Within harmonic transition-state theory on RPBE//rev-vdW-DF2, the reaction RuCp(CO)2* → RuCp(CO)* + CO* on Ru(10-15) is found to have a lg(k_fwd/s⁻¹) at 200 °C of 11.3, a lg(k_fwd/s⁻¹) at 300 °C of 11.5, a lg(k_fwd/s⁻¹) at 400 °C of 11.7 and a log₁₀(k_−1/s⁻¹), reverse step, per site with θ = 1 for each reacting adsorbate, T = 300 °C of 8.9.
Within harmonic transition-state theory on RPBE//rev-vdW-DF2, the reaction CFCOH* → CFCO* + H* on Rh(211) is found to have a lg(k_fwd/s⁻¹) at 200 °C of 5.6, a lg(k_fwd/s⁻¹) at 300 °C of 7.0, a lg(k_fwd/s⁻¹) at 400 °C of 7.9, a log₁₀(k_−1/s⁻¹), reverse step, per site with θ = 1 for each reacting adsorbate, T = 300 °C of 3.3 and a log₁₀ of the surface reaction probability per collision from the gas phase at 300 °C of 0.0.
the decomposition of surface-bound MoO2I to surface-bound MoOI and oxygen adatom on Mo(321) was studied in harmonic transition-state theory on RPBE//rev-vdW-DF2, where its lg(k_fwd/s⁻¹) at 200 °C equals 13.0, its lg(k_fwd/s⁻¹) at 300 °C equals 13.1, its lg(k_fwd/s⁻¹) at 400 °C equals 13.1 and its log₁₀(k_−1/s⁻¹), reverse step, per site with θ = 1 for each reacting adsorbate, T = 300 °C equals 4.0.
the elementary step CNH* + * → CN* + H* on tetragonal WSi2(112) with Si termination was studied in harmonic transition-state theory on optB88-vdW//rev-vdW-DF2 (remark: the same calculation in rev-vdW-DF2 missed its lab check on barriers; the surface itself rearranges), where its lg(k_fwd/s⁻¹) at 200 °C equals 4.7, its lg(k_fwd/s⁻¹) at 300 °C equals 6.4 and its lg(k_fwd/s⁻¹) at 400 °C equals 7.7.